First-principles data

tetragonal Ti5PdZn2 (I4/mmm) by r2SCAN -> plasma energy ħω_p 3.08 eV, square root of the mean-square Fermi velocity 2.52 ×10⁵ m/s, product of resistivity and mean free path 14.3 ×10⁻¹⁶ Ω m², plasma frequency along the direction where it is lowest 0.90 eV, max. plasma freq. 3.72 eV, best-axis ρλ 9.88 ×10⁻¹⁶ Ω m²
orthorhombic Y3Ir2PdIn2Sn (Amm2) by r2SCAN -> plasma energy ħω_p 3.78 eV, square root of the mean-square Fermi velocity 4.05 ×10⁵ m/s, product of resistivity and mean free path 15.7 ×10⁻¹⁶ Ω m², plasma frequency along the direction where it is lowest 3.09 eV, max. plasma freq. 4.86 eV, best-axis ρλ 10.8 ×10⁻¹⁶ Ω m²
LaYSeS (R3m) by r2SCAN -> plasma energy ħω_p 3.62 eV, square root of the mean-square Fermi velocity 5.60 ×10⁵ m/s, product of resistivity and mean free path 23.1 ×10⁻¹⁶ Ω m², plasma frequency along the direction where it is lowest 2.42 eV, max. plasma freq. 4.09 eV, best-axis ρλ 18.7 ×10⁻¹⁶ Ω m²
orthorhombic Zr3ZnC (Cmmm) by r2SCAN -> plasma energy ħω_p 3.10 eV, square root of the mean-square Fermi velocity 3.53 ×10⁵ m/s, product of resistivity and mean free path 19.6 ×10⁻¹⁶ Ω m², plasma frequency along the direction where it is lowest 2.01 eV, max. plasma freq. 4.39 eV, best-axis ρλ 10.7 ×10⁻¹⁶ Ω m²
AcPtH2 (R-3m) by r2SCAN -> plasma energy ħω_p 4.32 eV, square root of the mean-square Fermi velocity 6.08 ×10⁵ m/s, product of resistivity and mean free path 18.3 ×10⁻¹⁶ Ω m², plasma frequency along the direction where it is lowest 4.22 eV, max. plasma freq. 4.36 eV, best-axis ρλ 18.3 ×10⁻¹⁶ Ω m²
monoclinic La2Mo2C3 (C2/m) by r2SCAN -> plasma energy ħω_p 2.74 eV, square root of the mean-square Fermi velocity 3.96 ×10⁵ m/s, product of resistivity and mean free path 27.6 ×10⁻¹⁶ Ω m², plasma frequency along the direction where it is lowest 2.11 eV, max. plasma freq. 3.22 eV, best-axis ρλ 22.0 ×10⁻¹⁶ Ω m²
tetragonal Zr2Ru5B2P (P4/mbm) by r2SCAN -> plasma energy ħω_p 2.88 eV, square root of the mean-square Fermi velocity 3.30 ×10⁵ m/s, product of resistivity and mean free path 21.8 ×10⁻¹⁶ Ω m², plasma frequency along the direction where it is lowest 1.91 eV, max. plasma freq. 4.19 eV, best-axis ρλ 11.3 ×10⁻¹⁶ Ω m²
Lu5Au2Te2 (Cmce) by r²SCAN+rVV10 -> plasma energy ħω_p 1.60 eV, square root of the mean-square Fermi velocity 1.83 ×10⁵ m/s, product of resistivity and mean free path 38.5 ×10⁻¹⁶ Ω m², plasma frequency along the direction where it is lowest 0.95 eV, max. plasma freq. 1.95 eV, best-axis ρλ 26.5 ×10⁻¹⁶ Ω m²
ZrCo4Ga3 (R-3m) by r2SCAN -> plasma energy ħω_p 2.83 eV, square root of the mean-square Fermi velocity 3.74 ×10⁵ m/s, product of resistivity and mean free path 25.1 ×10⁻¹⁶ Ω m², plasma frequency along the direction where it is lowest 1.87 eV, max. plasma freq. 3.21 eV, best-axis ρλ 20.5 ×10⁻¹⁶ Ω m²
tetragonal LaCrAsO (P4/nmm) by r2SCAN -> plasma energy ħω_p 2.40 eV, square root of the mean-square Fermi velocity 2.78 ×10⁵ m/s, product of resistivity and mean free path 25.8 ×10⁻¹⁶ Ω m², plasma frequency along the direction where it is lowest 0.35 eV, max. plasma freq. 2.93 eV, best-axis ρλ 17.4 ×10⁻¹⁶ Ω m²
orthorhombic ScPd8Te2 (Immm) by r2SCAN -> plasma energy ħω_p 3.09 eV, square root of the mean-square Fermi velocity 3.20 ×10⁵ m/s, product of resistivity and mean free path 19.5 ×10⁻¹⁶ Ω m², plasma frequency along the direction where it is lowest 2.63 eV, max. plasma freq. 3.70 eV, best-axis ρλ 15.0 ×10⁻¹⁶ Ω m²
Cu3Zn2Ga8 (P2/m) by r2SCAN -> plasma energy ħω_p 6.77 eV, square root of the mean-square Fermi velocity 10.1 ×10⁵ m/s, product of resistivity and mean free path 11.4 ×10⁻¹⁶ Ω m², plasma frequency along the direction where it is lowest 6.22 eV, max. plasma freq. 7.51 eV, best-axis ρλ 9.63 ×10⁻¹⁶ Ω m²